DFT results

Al<sub>2</sub>InO<sub>6</sub>Sc (R3) by PW91 -> enthalpy of mixing ΔH<sub>mix</sub> from the R3c end members ScAlO<sub>3</sub> and InAlO<sub>3</sub> 4.495 meV atom⁻¹